Simulation summary

When the Co_Rh defect (site 2 of 2) in NbRh in Pmma, orthorhombic (1/12 substitution) is calculated with r2SCAN+rVV10 (remark: doubtful: it includes the strain energy of another functional's geometry), the substitutional energy is 1.18 eV.

When the Al_B defect in AlB2-type zirconium diboride (1/16 substitution) is calculated with DFT-r2SCAN, the substitutional energy is 3.25 eV.

We ran DFT-HSE06 on the Se_Cl defect (next to 1 Au) in Cs2CuAuCl6 in I4/mmm, tetragonal (1/18 substitution) and found that its substitutional energy is 1.89 eV.

When the Zr_Pt defect in L12 Pt3Ag (1/24 substitution) is calculated with PET-OMAD-S (machine-learned potential), the substitutional energy is -3.17 eV.

When the Zn_Cd defect in a sheet of cadmium bromide (1/12 substitution) is calculated with DFT-PBEsol, the substitutional energy is 0.20 eV.

We ran DFT-PBEsol on the Ta_Y defect (15-fold site) in Mn5Si3-type Y5Si3 (1/20 substitution) and found that its substitutional energy is 1.73 eV.

We ran DFT-PBEsol on Cu substituting for Ru (4-fold site) in Y3Ru3Ga8 in C2/m (1 in 6) and found that its substitutional energy is 0.08 eV.

We ran DFT (LDA) on the As_Si defect (5-fold site) in Mg5Si3 in Fmmm, orthorhombic (1/12 substitution) and found that its substitutional energy is -0.82 eV.

We ran DFT-r2SCAN on the Au_Pd defect in Co3Pd in P4/mmm, tetragonal (1/8 substitution) (remark: doubtful: it includes the strain energy of another functional's geometry) and found that its substitutional energy is 0.40 eV.

We ran DFT-PBEsol on the Al_Ge defect (site 1 of 3) in Sr2PdNi3Ge4 in C222, orthorhombic (1/12 substitution) and found that its substitutional energy is 0.13 eV.

We ran DFT-HSE06 on the P_Se defect in W2SSeTe2 in P3m1, trigonal (1/4 substitution) (remark: doubtful: it includes the strain energy of another functional's geometry) and found that its substitutional energy is 1.32 eV.

When Ni substituting for Cu in SrCuGa2Al in I-4m2 (1 in 5) is calculated with DFT-r2SCAN, the substitutional energy is -0.04 eV.

We ran DFT-PBEsol on the Ge_C defect (4-fold site) in calcium carbide-III in C2/m, monoclinic (1/48 substitution) and found that its substitutional energy is 2.06 eV.

We ran r2SCAN+SOC on the In_Al defect in Y3AlN in Pm-3m, cubic (1/8 substitution) and found that its substitutional energy is -0.61 eV.

When the Si_C defect (5-fold site) in ordered Cs0.5Na0.5C in Pbcm, orthorhombic (1/16 substitution) is calculated with DFT-r2SCAN, the substitutional energy is 1.52 eV.

When the Bi_Ta defect in M'-type gadolinium tantalate (1/4 substitution) is calculated with SevenNet-l3i5+D3(BJ) (machine-learned potential), the substitutional energy is 7.51 eV.

We ran DFT-r2SCAN on Cd substituting for In in Sr3InCrO6 in R-3c (1 in 4) (remark: not the ground state; doubtful: the run may have ended in a false, metastable or unconverged electronic or spin state) and found that its substitutional energy is 1.50 eV.

We ran rev-vdW-DF2 on the Mg_Pd defect in cubic palladium diselenide (1/8 substitution) (remark: doubtful: it includes the strain energy of another functional's geometry) and found that its substitutional energy is -1.37 eV.

We ran r2SCAN+rVV10 on Au substituting for In in β-InSe in P63/mmc (1 in 16) (remark: doubtful: it includes the strain energy of another functional's geometry) and found that its substitutional energy is 2.21 eV.

We ran DFT-PBEsol on the Ni_In defect in B1 indium arsenide (1/16 substitution) (remark: doubtful) and found that its substitutional energy is -0.08 eV.

When the Cu_Zn defect in MgCdZn2S4 in I-42m, tetragonal (1/8 substitution) is calculated with r2SCAN+D3(BJ)-ATM, the substitutional energy is 2.08 eV.

When the Zr_Sr defect in tetragonal strontium hafnate in I4/mcm, tetragonal (1/8 substitution) is calculated with DFT-r2SCAN, the substitutional energy is 4.43 eV.

When the Ge_In defect (site 2 of 2) in In4Ga2P3Sb3 in P1, triclinic (1/8 substitution) is calculated with DFT (LDA) (remark: doubtful: it includes the strain energy of another functional's geometry), the substitutional energy is 0.88 eV.

When the Ga_Al defect in CaCu2AlS4 in I-42m, tetragonal (1/4 substitution) is calculated with r2SCAN+D3(BJ)-ATM, the substitutional energy is 1.03 eV.